Crystal, Space group, Theory, Result
trigonal La2SnI2, "P-3m1, trigonal", r2SCAN+rVV10, energy above the convex hull 0.0 meV atom⁻¹; energy of cohesion 4.39 eV atom⁻¹; ρ 5.36 g cm⁻³; formation energy per atom including spin-orbit coupling -1.414 eV atom⁻¹
SrAu4Zn6, P-6m2, DFT (r2SCAN), average Bader volume per Sr atom 18.7 Å³; average Bader volume per Au atom 24.0 Å³; average Bader volume per Zn atom 14.1 Å³
C3H9Cl4SSb, C2/c, r2SCAN+rVV10, bulk modulus B_0 14 GPa
langasite-type Ba3Zn3(TeO6)(PO4)2, -, hybrid DFT (HSE06), calculated band gap 5.00 eV